Simulation summary

| compound | space group | functional | remark | alloy formation enthalpy from the P-3m1 parent compounds PtSe₂ and PtS₂ [meV/atom] |
|---|---|---|---|---|
| PtSeS | P3m1 | r2SCAN+rVV10 | doubtful: it includes the strain energy of another functional's geometry | 11.83 |